According to GGA-PBEsol, HT-TiTbGe has a minority-spin electron-phonon coupling constant λ of 0.63 and a transport EPC parameter in the minority spin channel of 0.70. According to GGA-PBEsol, MnPd5 [P-62m] has a minority-spin electron-phonon coupling constant λ of 0.26 and a transport EPC parameter in the minority spin channel of 0.26.